First-principles data

Cs₂SnBrI₃ in Immm, #71; LDA; v_t (polycrystal) 1.074 km s⁻¹; Debye temperature from elastic constants 101.0 K